{"formula": "surface-fluorinated (-111)-oriented monoclinic HfO2 (fluorine areal density 18.3 nm⁻²)", "case": "surface Hf atom (bonded to 5 F and 2 O, and to N of the adsorbate; 1.1 Å below the adsorbate-free surface's top heavy atom) beside intact adsorbed Zr(NMe2)4, coverage 0.76 per nm²", "xc": "PBEsol ΔSCF on r2SCAN+rVV10 geometries", "remark": "its lab check passed, but had no case like this; the surface is metastable, as it has a lower form; its calibration, in a metal, may not carry over; a bond of the surface opens; less sure for a transition metal in a compound", "BE(Hf 4f7/2) relative to E_vac of the surface prior to adsorption (single-line experimental calibration) [eV]": 24.54}